Computed values

Within harmonic transition-state theory on optB88-vdW//rev-vdW-DF2, Al(C2H5)3(a) → Al(C2H5)2(a) + C2H5(a) on Al-terminated Al3Ti(110) with 5.0 adsorbed C2H5 per nm² (1.4 nm² cell) (remark: the same calculation in rev-vdW-DF2 missed its lab check on clean surfaces' barriers; the layer rearranges into a higher form than its reference, and a lower one may exist; may be too fast, as any rise to the separated fragments isn't counted; further bonds break past the saddle) is found to have a log10 of the reaction probability per collision from the gas (300 °C, if the layer doesn't block it) of -15.7. SiH2I2* dissociating to SiHI2* + H* on Ni/Si-terminated NiSi(111) at 1.3 iPr-amd/nm² (1.54 nm² cell, iPr-amd: N,N'-diisopropylacetamidinate) was studied in harmonic transition-state theory on optB88-vdW//rev-vdW-DF2 (remark: the same calculation in rev-vdW-DF2 missed its lab check on clean surfaces' barriers; any barrier to entering the layer is left out), where its log10 of the reaction probability per collision from the gas (300 °C, if the layer doesn't block it) equals -0.2. the elementary step H2* → 2H* on Ir(211) with an O precoverage of 9.1 × 10¹⁴ atoms/cm² (1.09 nm² cell) was studied in harmonic transition-state theory on r²SCAN+rVV10//rev-vdW-DF2 (remark: the same calculation in rev-vdW-DF2 missed its lab check on clean surfaces' barriers; the layer has a lower arrangement that the search missed; the search may have missed a lower arrangement of the layer; the saddle is mainly another motion than the bond's breaking), where its log10 of the reaction probability per collision from the gas (300 °C, if the layer doesn't block it) equals -0.1. the reaction SiH3CH3* → CH3* + SiH3* on Si-terminated TaSi2(10-12) precovered with 7.9 CH3 per nm² (1.53 nm² cell) was studied in harmonic transition-state theory on r²SCAN+rVV10//rev-vdW-DF2 (remark: the same calculation in rev-vdW-DF2 missed its lab check on clean surfaces' barriers; the layer has a lower arrangement that the search missed; the barrier may be too high, as the path starts above the reactants' lowest state; the surface itself rearranges; counts from the reactant's rearranged layer; the top may be too high, as its layer is in a higher form than the reactant's; further bonds break past the saddle), where its log10 of the reaction probability per collision from the gas (300 °C, if the layer doesn't block it) equals -24.2. Within harmonic transition-state theory on optB88-vdW//rev-vdW-DF2, Ru(CH2CHCHCH2)(CO)3* → Ru(CO)3* + CH2CHCHCH2* on Ru(0001) precovered with 10.1 O atoms/nm² (1.59 nm² cell) (remark: the same calculation in rev-vdW-DF2 missed its lab check on clean surfaces' barriers; the barrier may be too high, as the path starts above the reactants' lowest state; only an estimate, as no saddle converged; may be too fast, as any rise to the separated fragments isn't counted) is found to have a log10 of the reaction probability per collision from the gas (300 °C, if the layer doesn't block it) of 0.0. the reaction MoH2Cp2* → MoHCp2* + H* on Mo(110) precovered with 10.3 CO per nm² (1.75 nm² cell) was studied in harmonic transition-state theory on r²SCAN+rVV10//rev-vdW-DF2 (remark: the same calculation in rev-vdW-DF2 missed its lab check on clean surfaces' barriers; any barrier to entering the layer is left out; may be too fast, as any rise to the separated fragments isn't counted), where its log10 of the reaction probability per collision from the gas (300 °C, if the layer doesn't block it) equals 0.0. Si3H8* dissociation into SiH3SiH2SiH2* and H* on the Si-terminated (112) surface of tetragonal MoSi2 with 6.5 preadsorbed Br atoms per nm² (1.24 nm² cell) was studied in harmonic transition-state theory on r²SCAN+rVV10//rev-vdW-DF2 (remark: the same calculation in rev-vdW-DF2 missed its lab check on clean surfaces' barriers; the layer has a lower arrangement that the search missed; the surface itself rearranges; the layer rearranges into a higher form than its reference, and a lower one may exist), where its log10 of the reaction probability per collision from the gas (300 °C, if the layer doesn't block it) equals -10.2. O3* → O2* + O* on Rh(211) with 7.5 × 10¹⁴ O atoms/cm² present beforehand (1.07 nm² cell) was studied in harmonic transition-state theory on r²SCAN+rVV10//rev-vdW-DF2 (remark: the same calculation in rev-vdW-DF2 missed its lab check on clean surfaces' barriers; the layer rearranges into a higher form than its reference, and a lower one may exist; any barrier to entering the layer is left out; no saddle, as the path falls straight to the products; the slab's lower magnetic state isn't used), where its log10 of the reaction probability per collision from the gas (300 °C, if the layer doesn't block it) equals 0.0. Within harmonic transition-state theory on RPBE//rev-vdW-DF2, the reaction Ni(CH2CHCH2)(Cp)* → Ni(CH2CHCH2)* + (Cp)* on Si-terminated NiSi2(111) precovered with 5.2 I per nm² (1.15 nm² cell) (remark: any barrier to entering the layer is left out; DFT didn't follow the whole path; may be too fast, as any rise to the separated fragments isn't counted) is found to have a log10 of the reaction probability per collision from the gas (300 °C, if the layer doesn't block it) of -24.1. Within harmonic transition-state theory on r²SCAN+rVV10//rev-vdW-DF2, dissociation of adsorbed SiH2I2 into SiHI2* and H* on Si-terminated NbSi2(10-12) bearing 7.8 CH3O per nm² (1.53 nm² cell) (remark: the same calculation in rev-vdW-DF2 missed its lab check on clean surfaces' barriers; the barrier may be too high, as the path starts above the reactants' lowest state; the surface itself rearranges; the layer rearranges into a higher form than its reference, and a lower one may exist; the barrier may be too low, as DFT didn't follow the whole path) is found to have a log10 of the reaction probability per collision from the gas (300 °C, if the layer doesn't block it) of -14.0. Within harmonic transition-state theory on r²SCAN+rVV10//rev-vdW-DF2, chlorine transfer to the surface (WCl6* → WCl5* + Cl*) on tetragonal WSi2(112) with Si termination and an initial Si adatom density of 14.5 nm⁻² (1.24 nm² cell) (remark: the same calculation in rev-vdW-DF2 missed its lab check on clean surfaces' barriers; the layer rearranges into a lower form than its reference; the search may have missed a lower arrangement of the layer) is found to have a log10 of the reaction probability per collision from the gas (300 °C) of 0.0. Within harmonic transition-state theory on RPBE//rev-vdW-DF2, acac loss from adsorbed AlH2(acac), giving AlH2* + acac*, on Pt(111) (acac: acetylacetonate) (remark: the path may rise further; only an estimate, as no saddle converged; further bonds break past the saddle) is found to have a log10 of the reaction probability per collision from the gas (300 °C) of -19.1.